First-principles data

Calculations on the reaction Si-O + H2O → Si-OH + H-O of one molecule with one Si-O bond in low-density amorphous form of SiO2 (one representative site, d(Si–O) = 1.63 Å, ∠Si–O–Si = 136°, attacked Si bound to 4 O, leaving O to 2 Si) with PBE0-D3(BJ) on r²SCAN+rVV10 geometries (remark: the glass is a bond-switching model) yield a calculated gap of the cell at Γ (before the molecule comes) of 8.32 eV, a calculated gap of the cell at Γ (with the molecule beside it, before it reacts) of 8.03 eV, a calculated gap of the cell at Γ (at the transition state) of 7.85 eV and a calculated gap of the cell at Γ (in the product) of 8.15 eV.
Calculations on Ge on Si's site next to interstitial Cr in diamond cubic Si (space group Fd-3m) (charge +1, spin 5/2, about C2v symmetry, nucleus: Cr with 9 Si at 2.47 to 2.76 Å and 1 Ge at 2.78 Å, part of the defect and with the most spin) with r²SCAN on HSE06 geometries (remark: transition-metal guests' couplings missed their lab check; the orbital term is left out, and may be large; in a test radical the isotropic part was over 25% off the all-electron value) yield an isotropic ⁵³Cr hyperfine coupling a of 8.06 MHz and an axial ⁵³Cr hyperfine coupling b (A∥ = a + 2b) of -0.07 MHz.
Calculations on the homogeneous gas reaction in which NiCl2 oxidatively adds Si2H6 to afford Ni(SiH3)2Cl2 with ωB97M-V//ωB97X-D3(BJ) (remark: spin-contaminated) yield a Eckart tunneling factor at the highest transition state (100 °C, singlet path) of 1, a Eckart tunneling factor at the highest transition state (200 °C, singlet path) of 1, a Eckart tunneling factor at the highest transition state (300 °C, singlet path) of 1 and a Eckart tunneling factor at the highest transition state (400 °C, singlet path) of 1.
Calculations on the Si-N cleavage reaction in silicon nitride wet etching by aqueous HF2⁻ (model cluster Si(NHSiH3)(NH2)2-NHSiH3) (3 added explicit waters, c(etchant) = 1 mol/L, along the associative path) with PBE0-D3(BJ)/SMD//B3LYP-D4 (remark: this method missed its lab check; in ωB97M-V/SMD it lies below a neighboring minimum, so is no barrier from that side) yield a Gibbs energy of the third transition state relative to the separated reactants (H transfer, 25 °C) of 37.4 kJ/mol.
Calculations on randomly placed Ni vacancies in Ni2Al3 (space group P-3m1) (3.0 per 100 lattice sites, or 8% of the Ni sites) with PBEsol yield a density of 4.70 g/cm³ and a volume change from the perfect crystal with as many sites (uncertain by 0.5 points or more) of -0.4 %.
With HSE06 on r²SCAN geometries, we obtain for a Ga atom (bonded to 4 O; 2.59 Å from the defect) at interstitial H (charge +1; as a hydroxyl; nearest metals Ga at 2.4 Å, Ga at 2.6 Å, Zn at 2.7 Å, Zn at 2.9 Å and In at 3.2 Å) in low-density a-InGaZnO4 model with ρ = 4.75 g·cm⁻³ (remark: such values missed their lab check; a learned potential made the glass) a quadrupole coupling C_Q of ⁷¹Ga of 15.5 MHz.
Calculations on N_O at the PSF on the (11-20) plane in hexagonal ZnO (zinc(II) oxide) (space group P63mc) (1/2[1-101] translation, in the -1 charge state) with r2SCAN yield a Bader charge of N (on the site nearest the fault plane) of -1.52 e, a distance from N to its nearest atom (on the site nearest the fault plane) of 1.886 Å, a Bader charge of N (far from the fault) of -1.53 e and a distance from N to its nearest atom (far from the fault) of 1.907 Å.
Calculations on V_O near the a-SiO2/a-InGaZnO4 interface, model 2 (2.3 Å into the amorphous InGaZnO4 from interface 1, total charge 0, reaction: the O vacancy + H2 → 2 H on its cations) with HISS (remark: one path at one site in one model; not checked against measurements) yield a forward barrier of 1.02 eV, a reverse barrier of 1.92 eV and a reaction energy (final less initial state) of -0.90 eV.
Calculations on the reaction O-HfBr3* + H2O → O-HfBr2(OH)* + HBr (co-reactant's ligand exchange; following O-H* + HfBr4 → O-HfBr3* + HBr; the grafted Hf is bonded to two O and one OH of the surface) on hydroxylated monoclinic HfO2(-111), with 2.3 terminal OH and 2.3 bridging OH per nm² (1.31 nm² cell) with r²SCAN+rVV10 (remark: other bonds change too) yield a length of the new Hf-O bond in the product of 1.91 Å.
With r²SCAN+rVV10, we obtain for Pca2₁ HfO2 with 3.12% Sr on cation sites, compensated by vacancies on 1.56% of O sites (+1% biaxially strained (001) film, disorder represented by a single Hf31SrO63 SQS, concerted polarization flip, polar and spacer layers exchanging roles) a volume per cation site (at the transition state) of 34.25 Å³ and a calculated band gap (at the transition state) of 4.02 eV.
With HSE06, we obtain for a substitutional Zn impurity at the Zr site in triclinic ordered Hf0.5Zr0.5O2 (space group P-1) (ordered alloy) (remark: the host's gap may be too narrow) a transition level above valence band (0/-2) of 1.38 eV and a transition level below conduction band (0/-2) of 4.07 eV.
With transition-state theory on r²SCAN+rVV10, we obtain for the etch step *TiF + *F → TiF2(g) (the Ti is an adatom, and takes F from the terrace) on Ti(0001) with 0.8×10¹⁴ F/cm² on its terrace (lateral cell area of 1.19 nm²) (remark: not checked against measurements; a higher saddle may lie on the way; r2SCAN+rVV10's magnetism here may be an artefact; the products lie above the transition state) a log10 of the rate constant of crossing the barrier in s⁻¹ (25 °C) of 2.9, a log10 of the rate constant of crossing the barrier in s⁻¹ (250 °C) of 7.3 and a log10 of the rate constant of crossing the barrier in s⁻¹ (600 °C) of 9.6.
With transition-state theory on r²SCAN+rVV10, we obtain for MoO2Br2 adsorbed on a full inhibitor layer of bis(dimethylamino)dimethylsilane (bound by SiMe2(NMe2)2 → SiC6H17N2* + ½ H2; 2.0 per nm²), less one molecule per cell, on bare Mo(110) (1.54 nm² cell, gas at 10 Pa) (remark: not checked against measurements; with estimated vibrations) a log10 of the equilibrium fractional coverage by the intact molecule, ignoring reactions (400 °C) of 0.0.
Calculations on wurtzite AlN with Sc on 50% of the cation sites ((0001) film at -1% biaxial strain, one quasi-random Al24Sc24N48 cell, lowest unconstrained path found for polarization reversal in 48 formula units) with r²SCAN+rVV10 (remark: not checked against measurements) yield a switching barrier of 49.6 meV per formula unit.
With transition-state theory with Eckart tunneling on r²SCAN-D4//ωB97X-D3(BJ), we obtain for the gas-phase reaction HfI4 + Si(NH2)4 → Hf(NHSi(NH2)3)I3 + HI (second reactant: a molecular model of an amino group; surface modeled: silicon nitride) (remark: not checked against measurements; the pair has a much lower bound form, so the molecule may stay on the site instead; another of the model's groups binds in the highest saddle, which may lie too low; overstated, as the saddle lies below the reactants; the pair may be trapped as a complex) a log10 of the rate constant in cm³ molecule⁻¹ s⁻¹ (100 °C, high-pressure limit) of -14.2, a log10 of the rate constant in cm³ molecule⁻¹ s⁻¹ (200 °C, high-pressure limit) of -14.4, a log10 of the rate constant in cm³ molecule⁻¹ s⁻¹ (300 °C, high-pressure limit) of -14.4 and a log10 of the rate constant in cm³ molecule⁻¹ s⁻¹ (400 °C, high-pressure limit) of -14.5.
With HSE06 on r²SCAN geometries, we obtain for the γ-line for a rigid shift of 1/2[1-10] on the (111) plane of cubic GaP (gallium(III) phosphide) (space group F-43m) (shuffle-set slip, 2×10²⁰ conduction electrons per cubic centimeter) (remark: not checked against measurements) a unstable stacking fault energy (also relaxed sideways) of 1386 mJ/m².